Calculated properties

r2SCAN+rVV10 run on Cl/Ge(001)-(2×1), reaction Si2H6(g) + Cl* → SiH3* + SiH3Cl(g) (exchange with a surface group; the two bonds swap partners) at a surface Ge atom, surface supercell of 2.56 nm² finished: d_Si-Ge (new bond, final state) = 2.39 Å
r2SCAN+rVV10 run on H/Ge(001)-(2×1), H-covered everywhere but the reaction site, reaction SiH3Cl(g) → SiH3* + Cl* (dissociative adsorption; SiH3 goes to the Ge atom and Cl to the Sn atom) at the two atoms of one dimer (bare Ge and bare Sn), surface supercell of 2.56 nm² finished: d_Si-Ge (new bond, final state) = 2.38 Å, d_Cl-Sn (new bond, final state) = 2.37 Å